First-principles data

1. short-circuited TiN(111)/Al0.67Sc0.33N(0001)/TiN(111) capacitor with a wurtzite film and Ti-terminated electrodes, 8 cation planes thick, ordered alloy with zigzag chains of the rarer cation, at -1% biaxial strain, rock-salt TiN strained to fit the film, abrupt single-domain model, at the interface that the polarization points away from: r2SCAN+rVV10 (remark: not checked against measurements; the electrode is strained by up to 6.5%) areal density of contacts from the film's N to the electrode's Ti 25.8 per nm², shortest length of contacts from the film's N to the electrode's Ti 2.20 Å, mean length of contacts from the film's N to the electrode's Ti 2.29 Å, areal density of contacts from the film's Al to the electrode's Ti 14.8 per nm², shortest length of contacts from the film's Al to the electrode's Ti 2.65 Å, mean length of contacts from the film's Al to the electrode's Ti 2.88 Å